Zr–Mo pair (neutral atoms, isolated), lowest-energy electronic state found
functional: scalar-relativistic r2SCAN
highest occupied molecular orbital energy at a separation of 1.3 Å: -3.92 eV
highest occupied molecular orbital energy at a separation of 1.4 Å: -3.29 eV
highest occupied molecular orbital energy at a separation of 1.5 Å: -2.87 eV
highest occupied molecular orbital energy at a separation of 1.6 Å: -2.61 eV
highest occupied molecular orbital energy at a separation of 1.8 Å: -3.61 eV
highest occupied molecular orbital energy at a separation of 2 Å: -3.92 eV

gas-phase MoO₂Cl fragmenting into MoO₂ and atomic chlorine
functional: B2GP-PLYP-D3(BJ)//ωB97X-D3(BJ)
remark: not checked against measurements
dissociation energy at 0 K: 4.63 eV

cubic W [Im3̄m], random distribution of Si on the W sublattice, 3.0 defects per 100 lattice sites
functional: DFT (PBEsol)
density ρ: 19.3 g/cm3
ΔV/V_0 vs. the defect-free crystal with equal site count (uncertainty ≥ 0.5 percentage points): -0.6 %

Al(N(CH₃)₂)2(ad) + ScI₃(ad) → Al(N(CH₃)₂)2I(ad) + ScI₂(ad) on Al₃Sc(111) (Al/Sc-terminated)
functional: harmonic transition-state theory on RPBE//rev-vdW-DF2
log10 of the forward rate constant in s⁻¹ at 200 °C, per site at unit coverages: -1.5
log10 of the forward rate constant in s⁻¹ at 300 °C, per site at unit coverages: 0.7
log10 of the forward rate constant in s⁻¹ at 400 °C, per site at unit coverages: 2.3
300 °C reverse rate constant per site at unit coverages, log10(k/s⁻¹): 11.9

the gas-phase reaction GaEt → Ga + Et
functional: a collision-limit estimate on ωB97M(2)//PBE0-D3(BJ)
remark: not checked against measurements
maximum possible log10 k∞ at 200 °C, k∞ in s⁻¹: -9.9
maximum possible log10 k∞ at 300 °C, k∞ in s⁻¹: -5.3
maximum possible log10 k∞ at 400 °C, k∞ in s⁻¹: -2.0

dissociation of adsorbed cyclo[CH(CH₃)CH₂CH₂CH₂CH₂] into cyclo[C(CH₃)CH₂CH₂CH₂CH₂]* and H* on Ir(211)
functional: RPBE//rev-vdW-DF2
apparent activation barrier, referenced to the gas-phase reactant: 0.97 eV

F_O in low-density a-InGaZnO₄ (4.75 g/cm³), fluoride-type F with bonds of 1.92 Å to Ga and of 2.21 and 2.45 Å to In, defect in the +1 state
functional: r2SCAN meta-GGA
remark: a learned potential made the glass
highest harmonic vibrational frequency of the defect atoms (host fixed): 434 cm⁻¹
atoms-in-molecules (AIM) charge on that fluorine atom: -0.79 e

CH₃CH* → CH₂CH* + H* on Al/Co-terminated CoAl(110)
functional: harmonic transition-state theory on rev-vdW-DF2
remark: this method missed its lab check on barriers
log10 of the rate constant of the forward reaction in s⁻¹ at 200 °C: 8.8
log10 of the rate constant of the forward reaction in s⁻¹ at 300 °C: 9.3
log10 of the rate constant of the forward reaction in s⁻¹ at 400 °C: 9.7
300 °C reverse rate constant per site at unit coverages, log10(k/s⁻¹): 5.4

reaction Sc(acac)2* + H* → Sc(acac)* + Hacac* on Sc/Si-terminated ScSi(010) (axes c < a < b), Hacac: acetylacetone (enol), acac: acetylacetonate
functional: rev-vdW-DF2
remark: the program warned about an electronic state; the saddle is only one stage's, and another may be higher; DFT didn't follow the whole path
r(Sc···O) of the scissile bond in the transition structure: 2.08 Å
O-H bond length in the transition state (forming bond): 1.21 Å
imaginary frequency of the transition state (magnitude, rigid slab): 1270 cm⁻¹
net Bader charge of the adsorbate at the transition state: -2.01 e
ZPE(TS) − ZPE(reactant state): -0.10 eV

monoclinic (P21/c) Hf0.5Zr0.5O2 with Lu on 12.5% of the cation sites and Nb on 12.5% of the cation sites, stress-free, one quasi-random Hf12Zr12Lu4Nb4O64 cell
functional: r2SCAN+rVV10
remark: not checked against measurements
orientationally averaged ε_∞: 4.89

alpha-Al₂O₃ [R3̄c], Si_Al center, defect charge +1, conc. 1E20 cm-3, w/o free-carrier scattering, directional avg.
functional: PBEsol (partly with r2SCAN force constants) + T-matrix and Boltzmann transport
remark: the same calculation in r2SCAN missed its lab check on dopants that give free carriers; the defect's scattering is probably a little low
κ_L (300 K, boundary MFP 20 nm): 12.2 W/(m·K)
κ_L (300 K, boundary MFP 100 nm): 20.4 W/(m·K)
κ_L (300 K, boundary MFP 1000 nm): 30.0 W/(m·K)

cubic SiC [F4̄3m], shear displacement of 1/2[11̄0] across the (111) slip plane, shuffle-set slip, 2×10²⁰ conduction electrons per cubic centimeter
functional: r2SCAN meta-GGA
slip vector magnitude: 3.080 Å

a-SiO₂ with a surface OH coverage of 4.1 per nm², reaction O-H* + HfCl4 → O-HfCl3* + HCl at a full inhibitor layer of butanoic acid (bound by nPrCOOH + OH* → C4H7O2* + H2O; 3.4 per nm²), less one molecule per cell,, 1.45 nm² of surface per supercell
functional: r2SCAN+rVV10
remark: an unconfirmed saddle; one patch of a glass that a learned potential made; the slab has a lower form
transition-state Bader charge of the reacting Hf atom: 2.57 e
transition-state Bader charge of the reacting Cl atom: -0.56 e

adatom of W on the S face of free-standing Janus 2H-WSSe monolayer
functional: rev-vdW-DF2
remark: the same atoms are lower as another defect; not checked against measurements
E_f(q = 0), μ_W = μ(bcc W): 5.81 eV

CH₃NCH₂ on Al/Ni-terminated NiAl(110)
functional: rev-vdW-DF2
remark: this method missed its lab check
surface binding energy of the adsorbate, E_b (negative if bound): -1.15 eV
ΔE_form with CH₄, NH₃ and H₂ gases as the energy reference: 1.96 eV

clean Si(100)-p(2×2) with buckled dimers, Cl atom (bonded to Ga) of intact adsorbed GaCl3, 0.85 nm⁻² coverage
functional: r2SCAN ΔSCF on r2SCAN+rVV10 geometries
remark: its lab check passed, but had no case like this; partly dissociated, with a bond stretched by over 18%; at best metastable, as a reacted form is lower
Cl 2p3/2 binding energy (referenced to the vacuum level of the adsorbate-free surface, calibrated to one measured line): 204.09 eV

ferroelectric o-phase (Pca21) Hf₀.₅Zr₀.₅O₂ (001) layer between two grounded W (110) contacts, 8 cation planes thick, ordered alloy, bcc W strained to fit the film, abrupt single-domain model, polarization counted from cubic fluorite, with 1/6 O removed for each outermost cation at its top interface, polarized away from the top interface, at the interface that the polarization points toward
functional: r2SCAN+rVV10
remark: not checked against measurements
d_int (last cation plane of the film to first plane of the electrode): 2.55 Å
electrode rumpling (first atomic layer): 0.34 Å
Bader charge per unit area of the electrode half nearer the interface: -0.12 e/nm²
average Bader charge per O atom in the film's outermost O layer: -1.26 e
height of the film's outermost O atom relative to its last cation plane: 0.89 Å

zircon-type HfSiO₄, N_O center, charge state +2, total spin 1/2, approximate point group C1
functional: r2SCAN on HSE06 geometries
remark: a lower, rearranged state exists
sum of Hf atomic spin populations: -0.01 electrons
sum of N atomic spin populations: 0.78 electrons
sum of O atomic spin populations: 0.22 electrons
sum of Si atomic spin populations: 0.01 electrons

m-HfO₂, Va_O–Va_O, charge +1, spin 1/2, on the O site with 4 Hf at a mean 2.20 Å and the O site with 3 Hf at a mean 2.08 Å, about C1 symmetry, nucleus: Hf with 5 O at 2.03 to 2.23 Å, 3.43 Å from the atom with the most spin
functional: DD-PBE0 on HSE06 geometries
N↑ − N↓ in the atom's Voronoi cell: 0.201 electrons

wurtzite AlN, Taᵢ center, defects of charge +5, no scattering by free electrons or holes, mean over crystal directions
functional: HSE06 (partly with r2SCAN force constants) + T-matrix and Boltzmann transport
remark: the same calculation in r2SCAN missed its lab check on dopants that give free carriers; the defect's scattering is probably a little low
κ_L at 300 K with 1 × 10¹⁷ defects/cm³: 337 W/(m·K)
κ_ph (T = 300 K, n_def = 1 × 10¹⁸ cm⁻³): 313 W/(m·K)
lattice thermal conductivity (LTC) with 1 × 10^19 defects/cm^3 at T = 300 K: 211 W/(m·K)
k_ph (300 K, defect conc. 1e20 cm⁻³): 71.0 W/(m·K)

gaseous PtBr⁺, cation of: platinum monobromide
functional: ωB97M-V//ωB97X-D3(BJ)
multiplicity of the electronic ground state: 3

CoSi2 [Fm-3m], randomly placed interstitial C atoms, 12.1 per 100 lattice sites, begun on the site that a DFT search chose
functional: r2SCAN on PBEsol geometries
remark: the interstitials may not be on their most stable site; the lattice partly rebuilt itself on relaxing; some light atoms bonded to each other; not fully relaxed
Fermi-level DOS per atom: 0.25 states/(eV atom)

unsupported 6-cation-layer (101) slab cleaved from ferroelectric o-Hf₀.₅Zr₀.₅O₂ (Pca21), P_s along c, interleaved Hf and Zr atomic layers, nothing adsorbed
functional: one-shot HSE06 on r2SCAN+rVV10 orbitals and geometries
remark: this method missed its lab check; the k-mesh can miss a band edge
bulk-referenced IP on the positive side of the polarization: 7.30 eV
bulk-referenced ionization potential of the negatively polarized surface: 8.21 eV

anti-aligned van der Waals bilayer of SnS₂ with an AbC bottom layer and a CbA top layer, layers pressed together at 1 GPa, registry given from bottom to top, anions as capital letters
functional: optB86b-vdW
remark: not checked against measurements; sensitive to the choice of valence shells
energy (enthalpy) with respect to AbC AcB stacking: 136.25 meV per unit cell
interlayer distance between facing atomic planes: 3.515 Å

gas-phase reaction Mo(OEt)4 → MoH(OEt)3 + MeCHO
functional: transition-state theory on r2SCAN-D4//ωB97M-V
remark: not checked against measurements; the saddle lies below the separated products
log10 of the HPL rate constant k∞ in s⁻¹ at 200 °C: 0.4
log10 of the HPL rate constant k∞ in s⁻¹ at 300 °C: 2.6
log10 of the HPL rate constant k∞ in s⁻¹ at 400 °C: 4.2

aqueous SiCl(OH)₂-Cl + OH⁻ reaction (Si-Cl bond broken), direct mechanism with no adduct intermediate, 3 additional explicit waters, etchant concentration 1 mol/L
functional: ωB97M-V/SMD//B3LYP-D4
remark: this method missed its lab check
Δ‡G at 25 °C (greatest increase from the reactants or any preceding local minimum): 47.2 kJ mol⁻¹
log₁₀(k_TST/s⁻¹) per bond (25 °C, [etchant] = 1 M): 4.5

bond scission of adsorbed CH₃CNHC that gives CH₃CNC* and H* on ruthenium (101̄5)
functional: optB88-vdW//rev-vdW-DF2
remark: the same calculation in rev-vdW-DF2 missed its lab check
activation energy from the adsorbed reactant: 1.28 eV

Mn diffusion along the Σ11 [11̄0] symmetric tilt boundary with a (113) boundary plane in fcc Cu
functional: r2SCAN meta-GGA
remark: this method missed its lab check
segregation energy from the energetically most favorable site in bulk copper (negative if exothermic): -0.12 eV

rocksalt MgO, Va_Mg center, charge +2, spin 2, about D4h symmetry, nucleus: O with 6 Mg at 2.08 to 2.14 Å, 2.94 Å from the atom with the most spin, mean of 8 alike
functional: r2SCAN on HSE06 geometries
remark: HSE06, which gave the structure, may spread the hole too far; in a test radical the isotropic part was over 25% off the all-electron value
a_iso(¹⁷O): -1.01 MHz
A_dip(¹⁷O) (A∥ = A_iso + 2A_dip): -1.54 MHz

clean RuAl(110), C atom (bonded to H, 2 C and Zr; one of 5 alike) of intact adsorbed ZrCp(NMe2)3, 1.00 nm⁻² coverage
functional: r2SCAN on r2SCAN+rVV10 geometries
Bader effective charge of carbon in the ground state: -0.15 e
highest minus lowest initial-state C 1s core-level shift (CLS) among like atoms: 0.08 eV

dissociation of Cr(CO)₂⁺ into Cr(CO) and CO⁺ in the gas phase
functional: ωB97M-V//ωB97X-D3(BJ)
remark: not checked against measurements
energy of dissociation at 0 K: 9.39 eV

distorted form of the adsorbate-free c-TaN(100) surface, O atom (in C5H7O; bonded to C, and to Ta of the surface) of reacted acetylacetone (enol) (split into C5H7O (on Ta) and OH (on Ta)), 0.65 nm⁻² coverage
functional: r2SCAN ΔSCF on r2SCAN+rVV10 geometries
remark: not checked against measurements; the thin slab distorts; the surface is metastable, as it has a lower form; the slab is probably too thin, so it may be 0.4 eV off; other products may be lower
core-level O 1s binding-energy shift (relative to O bonded to C in gaseous Hacac, after adding the adsorbate-free surface's work function): -2.40 eV
initial-state part of the O 1s shift (relative to O bonded to C in gaseous Hacac, after adding the adsorbate-free surface's work function): 0.52 eV
final-state (screening) part of the O 1s shift (relative to O bonded to C in gaseous Hacac, after adding the adsorbate-free surface's work function): -2.92 eV